- Mg2HfTiO6 in R3: PBEsol S-wave velocity of the polycrystalline material 3.942 km s⁻¹, Debye temperature (elastic) 592.9 K
- ordered Zn0.5Cd0.5At2 in I-4, (1+1) SL: PBEsol S-wave velocity of the polycrystalline material 0.900 km s⁻¹, Debye temperature (elastic) 86.30 K
- Hg6Se4TeS in Cm: Stillinger-Weber (force field) S-wave velocity of the polycrystalline material 1.497 km s⁻¹, Debye temperature (elastic) 163.9 K
- MoFe4 in I4/m: PBEsol S-wave velocity of the polycrystalline material 3.300 km s⁻¹, Debye temperature (elastic) 482.8 K
- ordered NbNiSi0.25Ge0.75 in I4mm: MACE-MPA-0 (machine-learned potential) S-wave velocity of the polycrystalline material 3.034 km s⁻¹, Debye temperature (elastic) 415.8 K
- In2S2Se in Cc: HISS+SOC S-wave velocity of the polycrystalline material 1.789 km s⁻¹, Debye temperature (elastic) 194.3 K
- KRbSe2Zn in Ima2: MACE-MPA-0+D3(BJ) (machine-learned potential) S-wave velocity of the polycrystalline material 1.444 km s⁻¹, Debye temperature (elastic) 155.7 K
- AlInSeTe3Zn in P1: PBEsol S-wave velocity of the polycrystalline material 1.862 km s⁻¹, Debye temperature (elastic) 199.1 K
- ordered Na2ZrSe1.5S1.5 in Cm: PBEsol S-wave velocity of the polycrystalline material 2.048 km s⁻¹, Debye temperature (elastic) 239.8 K
- ordered Cs0.2K0.4Na0.4H in C2/m: PET-MAD-S 1.6 (machine-learned potential) S-wave velocity of the polycrystalline material 2.030 km s⁻¹, Debye temperature (elastic) 240.1 K
- ordered Cs0.5Rb0.5NaZr0.5Ti0.5O3 in Amm2: MACE-MPA-0 (machine-learned potential) S-wave velocity of the polycrystalline material 2.175 km s⁻¹, Debye temperature (elastic) 280.1 K
- ordered Sn0.1Ge0.9 in Cm: PBEsol S-wave velocity of the polycrystalline material 2.830 km s⁻¹, Debye temperature (elastic) 323.6 K
- Hg3MgS2Se4Zn2 in P1: PBEsol S-wave velocity of the polycrystalline material 1.717 km s⁻¹, Debye temperature (elastic) 197.2 K
- AlCl6V in R-3: PET-OMat-S (machine-learned potential) S-wave velocity of the polycrystalline material 3.203 km s⁻¹, Debye temperature (elastic) 377.1 K
- Ag3NbSe2Te2 in Cmm2: r2SCAN S-wave velocity of the polycrystalline material 1.406 km s⁻¹, Debye temperature (elastic) 148.2 K
- ordered K0.5Na0.5CuTe0.5Se0.5 in C2/m: PBEsol S-wave velocity of the polycrystalline material 2.177 km s⁻¹, Debye temperature (elastic) 251.1 K
- AsBa3Br3P2Sr3 in Cm: PBEsol S-wave velocity of the polycrystalline material 2.007 km s⁻¹, Debye temperature (elastic) 205.7 K
- ordered K0.5Rb0.5GaF3 in P1: vdW-DF2 S-wave velocity of the polycrystalline material 1.776 km s⁻¹, Debye temperature (elastic) 220.9 K
- ordered In0.5Ga0.5AsO4 in P-1: PBEsol S-wave velocity of the polycrystalline material 4.078 km s⁻¹, Debye temperature (elastic) 622.4 K
- ordered LiCdBr0.5Cl2.5 in P1: PBEsol S-wave velocity of the polycrystalline material 1.885 km s⁻¹, Debye temperature (elastic) 225.2 K
- ordered KAlSe0.5S1.5 in P1: PET-MAD-S 1.6 (machine-learned potential) S-wave velocity of the polycrystalline material 1.777 km s⁻¹, Debye temperature (elastic) 188.3 K
- ordered Ba1.5Sr0.5HfSe0.5S3.5 in P1: MACE-MPA-0 (machine-learned potential) S-wave velocity of the polycrystalline material 1.619 km s⁻¹, Debye temperature (elastic) 171.2 K
- Cd3Cs2S8Zr2 in P-1: PBEsol S-wave velocity of the polycrystalline material 1.393 km s⁻¹, Debye temperature (elastic) 152.0 K
- KLiSe in Pnma: PBEsol S-wave velocity of the polycrystalline material 2.296 km s⁻¹, Debye temperature (elastic) 265.6 K
- Ag2CdSe2SiTe2 in C2: PBEsol S-wave velocity of the polycrystalline material 1.604 km s⁻¹, Debye temperature (elastic) 178.1 K
- Be2Zn4S2TeSe3 in C2: PBEsol S-wave velocity of the polycrystalline material 2.655 km s⁻¹, Debye temperature (elastic) 323.8 K
- IrRh2 in Immm: r2SCAN S-wave velocity of the polycrystalline material 3.437 km s⁻¹, Debye temperature (elastic) 472.3 K
- ordered Ba0.5Sr0.5ScTe3 in Cm: r2SCAN S-wave velocity of the polycrystalline material 1.612 km s⁻¹, Debye temperature (elastic) 159.7 K
- ordered CdSiP0.5SbAs0.5 in C2: SG4 S-wave velocity of the polycrystalline material 2.266 km s⁻¹, Debye temperature (elastic) 255.9 K
- Mn4NiPd3 in P4/mmm: PBEsol S-wave velocity of the polycrystalline material 2.568 km s⁻¹, Debye temperature (elastic) 357.8 K
- Cu2ZnSiS3Se in Cm: PBEsol S-wave velocity of the polycrystalline material 2.806 km s⁻¹, Debye temperature (elastic) 355.2 K
- Zn2Cd3SeS4 in Cm: PBEsol S-wave velocity of the polycrystalline material 2.133 km s⁻¹, Debye temperature (elastic) 251.0 K